First-principles data

Q: What does r2SCAN give for the (10$\bar{1}$0) surface of hexagonal GdPdSb [P6$_3$mc] (top layer half a plane of Gd, then PdSb)?
A: The surface formation energy is 1.36 J m⁻².

Task: estimate the r2SCAN result for the (110) surface of Mg5SeS4 [I4/mmm] (ending in Mg5SeS4 over Mg5SeS4).
Answer: onset of empty surface states below the bulk CB edge 0.13 eV and mean of the two principal surface stresses (tension positive) 1.6 N/m